Calculated properties

the gas-phase reaction GaH2(SH) → GaH2 + SH by a collision-limit estimate on PBE0-D3(BJ) (remark: not checked against measurements) -> upper limit of log10 k∞ (k∞ in s⁻¹) at 200 °C -23.0, upper limit of log10 k∞ (k∞ in s⁻¹) at 300 °C -16.0, upper limit of log10 k∞ (k∞ in s⁻¹) at 400 °C -11.1
gas-phase reaction Cu(dmp)2 → Cu(dmp) + dmp, dmp: 3-dimethylaminopropyl by a collision-limit estimate on ωB97M-V//PBE0-D3(BJ) (remark: not checked against measurements) -> upper limit of log10 k∞ (k∞ in s⁻¹) at 200 °C -0.7, upper limit of log10 k∞ (k∞ in s⁻¹) at 300 °C 3.2, upper limit of log10 k∞ (k∞ in s⁻¹) at 400 °C 6.0
the gas-phase reaction In(CF3)3 → In(CF3)2 + CF3 by a collision-limit estimate on ωB97M-V//PBE0-D3(BJ) (remark: not checked against measurements) -> upper limit of log10 k∞ (k∞ in s⁻¹) at 200 °C -8.5, upper limit of log10 k∞ (k∞ in s⁻¹) at 300 °C -3.8, upper limit of log10 k∞ (k∞ in s⁻¹) at 400 °C -0.4
the gas-phase reaction AlBr3(NHMe2) → AlBr3 + HNMe2 by a collision-limit estimate on CCSD(T)//PBE0-D3(BJ) (remark: not checked against measurements) -> upper limit of log10 k∞ (k∞ in s⁻¹) at 200 °C -1.2, upper limit of log10 k∞ (k∞ in s⁻¹) at 300 °C 2.3, upper limit of log10 k∞ (k∞ in s⁻¹) at 400 °C 4.7
the gas-phase reaction AsEt → As + Et by a collision-limit estimate on CCSD(T)//PBE0-D3(BJ) (remark: not checked against measurements) -> upper limit of log10 k∞ (k∞ in s⁻¹) at 200 °C -6.9, upper limit of log10 k∞ (k∞ in s⁻¹) at 300 °C -2.8, upper limit of log10 k∞ (k∞ in s⁻¹) at 400 °C 0.1
gas-phase reaction CrO2(NEtMe)2 → CrO2(NEtMe) + NEtMe by a collision-limit estimate on ωB97M-V//PBE0-D3(BJ) (remark: not checked against measurements; unsure, as CCSD(T) disagrees) -> upper limit of log10 k∞ (k∞ in s⁻¹) at 200 °C -2.2, upper limit of log10 k∞ (k∞ in s⁻¹) at 300 °C 1.7, upper limit of log10 k∞ (k∞ in s⁻¹) at 400 °C 4.5
gas-phase reaction YCp2(OH) → YCp2 + OH by a collision-limit estimate on CCSD(T)//PBE0-D3(BJ) (remark: not checked against measurements; the program warned about an electronic state) -> upper limit of log10 k∞ (k∞ in s⁻¹) at 200 °C -41.3, upper limit of log10 k∞ (k∞ in s⁻¹) at 300 °C -31.2, upper limit of log10 k∞ (k∞ in s⁻¹) at 400 °C -24.0
gas-phase reaction GaCl2(NH2) → GaCl2 + NH2 by a collision-limit estimate on PBE0-D3(BJ) (remark: not checked against measurements) -> upper limit of log10 k∞ (k∞ in s⁻¹) at 200 °C -20.3, upper limit of log10 k∞ (k∞ in s⁻¹) at 300 °C -13.6, upper limit of log10 k∞ (k∞ in s⁻¹) at 400 °C -9.0
gas-phase reaction WF → W + F by a collision-limit estimate on ωB97M-V//PBE0-D3(BJ) (remark: not checked against measurements; a ground state's spin is unsure) -> upper limit of log10 k∞ (k∞ in s⁻¹) at 200 °C -42.9, upper limit of log10 k∞ (k∞ in s⁻¹) at 300 °C -32.8, upper limit of log10 k∞ (k∞ in s⁻¹) at 400 °C -25.7
gas-phase reaction PtCpMe3 → PtMe3 + Cp by a collision-limit estimate on PBE0-D3(BJ) (remark: not checked against measurements) -> upper limit of log10 k∞ (k∞ in s⁻¹) at 200 °C -11.8, upper limit of log10 k∞ (k∞ in s⁻¹) at 300 °C -6.1, upper limit of log10 k∞ (k∞ in s⁻¹) at 400 °C -2.1
gas-phase reaction ScCl2(SH) → ScCl2 + SH by a collision-limit estimate on ωB97M-V//PBE0-D3(BJ) (remark: not checked against measurements) -> upper limit of log10 k∞ (k∞ in s⁻¹) at 200 °C -23.9, upper limit of log10 k∞ (k∞ in s⁻¹) at 300 °C -16.7, upper limit of log10 k∞ (k∞ in s⁻¹) at 400 °C -11.7
gas-phase reaction InMe3(OMe2) → InMe3 + Me2O by a collision-limit estimate on r2SCAN-D4//PBE0-D3(BJ) (remark: not checked against measurements) -> upper limit of log10 k∞ (k∞ in s⁻¹) at 200 °C 12.1, upper limit of log10 k∞ (k∞ in s⁻¹) at 300 °C 13.0
gas-phase reaction ZnH(SiMe3) → ZnH + SiMe3 by a collision-limit estimate on CCSD(T)//PBE0-D3(BJ) (remark: not checked against measurements) -> upper limit of log10 k∞ (k∞ in s⁻¹) at 200 °C -14.5, upper limit of log10 k∞ (k∞ in s⁻¹) at 300 °C -8.9, upper limit of log10 k∞ (k∞ in s⁻¹) at 400 °C -4.9
gas-phase reaction Lu(OEt)3 → Lu(OEt)2 + OEt by a collision-limit estimate on r2SCAN-D4//PBE0-D3(BJ) (remark: not checked against measurements) -> upper limit of log10 k∞ (k∞ in s⁻¹) at 200 °C -28.2, upper limit of log10 k∞ (k∞ in s⁻¹) at 300 °C -20.1, upper limit of log10 k∞ (k∞ in s⁻¹) at 400 °C -14.4
the gas-phase reaction SiCl3(dmp) → SiCl3 + dmp, dmp: 3-dimethylaminopropyl by a collision-limit estimate on r2SCAN-D4//PBE0-D3(BJ) (remark: not checked against measurements) -> upper limit of log10 k∞ (k∞ in s⁻¹) at 200 °C -17.5, upper limit of log10 k∞ (k∞ in s⁻¹) at 300 °C -10.7, upper limit of log10 k∞ (k∞ in s⁻¹) at 400 °C -6.0
the gas-phase reaction GaH2(SiMe3) → GaH2 + SiMe3 by a collision-limit estimate on PBE0-D3(BJ) (remark: not checked against measurements) -> upper limit of log10 k∞ (k∞ in s⁻¹) at 200 °C -13.0, upper limit of log10 k∞ (k∞ in s⁻¹) at 300 °C -7.7, upper limit of log10 k∞ (k∞ in s⁻¹) at 400 °C -4.0
gas-phase reaction SnMe3(NHtBu) → SnMe3 + NHtBu by a collision-limit estimate on ωB97M(2)//PBE0-D3(BJ) (remark: not checked against measurements) -> upper limit of log10 k∞ (k∞ in s⁻¹) at 200 °C -14.2, upper limit of log10 k∞ (k∞ in s⁻¹) at 300 °C -8.3, upper limit of log10 k∞ (k∞ in s⁻¹) at 400 °C -4.1
gas-phase reaction Ge(NiPr2)4 → Ge(NiPr2)3 + NiPr2 by a collision-limit estimate on PBE0-D3(BJ) (remark: not checked against measurements) -> upper limit of log10 k∞ (k∞ in s⁻¹) at 200 °C -0.9, upper limit of log10 k∞ (k∞ in s⁻¹) at 300 °C 3.0, upper limit of log10 k∞ (k∞ in s⁻¹) at 400 °C 5.7
gas-phase reaction Ag(hfac)(CO) → Ag(hfac) + CO, hfac: hexafluoroacetylacetonato by a collision-limit estimate on r2SCAN-D4//PBE0-D3(BJ) (remark: not checked against measurements) -> upper limit of log10 k∞ (k∞ in s⁻¹) at 200 °C 3.2, upper limit of log10 k∞ (k∞ in s⁻¹) at 300 °C 5.7, upper limit of log10 k∞ (k∞ in s⁻¹) at 400 °C 7.4
gas-phase reaction TaF4Br → TaF4 + Br by a collision-limit estimate on ωB97M-V//PBE0-D3(BJ) (remark: not checked against measurements) -> upper limit of log10 k∞ (k∞ in s⁻¹) at 200 °C -19.6, upper limit of log10 k∞ (k∞ in s⁻¹) at 300 °C -13.3, upper limit of log10 k∞ (k∞ in s⁻¹) at 400 °C -8.8
gas-phase reaction GeMe2(NH2)2 → GeMe(NH2)2 + Me by a collision-limit estimate on r2SCAN-D4//PBE0-D3(BJ) (remark: not checked against measurements) -> upper limit of log10 k∞ (k∞ in s⁻¹) at 200 °C -13.5, upper limit of log10 k∞ (k∞ in s⁻¹) at 300 °C -7.8, upper limit of log10 k∞ (k∞ in s⁻¹) at 400 °C -3.8
gas-phase reaction TaF2Cl3 → TaFCl3 + F by a collision-limit estimate on ωB97M(2)//PBE0-D3(BJ) (remark: not checked against measurements) -> upper limit of log10 k∞ (k∞ in s⁻¹) at 200 °C -41.1, upper limit of log10 k∞ (k∞ in s⁻¹) at 300 °C -30.8, upper limit of log10 k∞ (k∞ in s⁻¹) at 400 °C -23.5
gas-phase reaction Ru(Me-amd)2(CO)2 → Ru(Me-amd)2(CO) + CO, Me-amd: N,N'-dimethylacetamidinato by a collision-limit estimate on ωB97M-V//PBE0-D3(BJ) (remark: not checked against measurements) -> upper limit of log10 k∞ (k∞ in s⁻¹) at 200 °C 0.6, upper limit of log10 k∞ (k∞ in s⁻¹) at 300 °C 3.8, upper limit of log10 k∞ (k∞ in s⁻¹) at 400 °C 5.9
gas-phase reaction AlEt3 → AlEt2 + Et by a collision-limit estimate on ωB97M-V//PBE0-D3(BJ) (remark: not checked against measurements) -> upper limit of log10 k∞ (k∞ in s⁻¹) at 200 °C -16.5, upper limit of log10 k∞ (k∞ in s⁻¹) at 300 °C -10.1, upper limit of log10 k∞ (k∞ in s⁻¹) at 400 °C -5.7